DFT results

BSE on r²SCAN gives orthorhombic SO2 (space group Aea2, No. 41) a S K-edge linear dichroism of 0.86 Mb and an E_CBM − E_peak for the first S K-edge XANES peak (BSE) of 6.3 eV.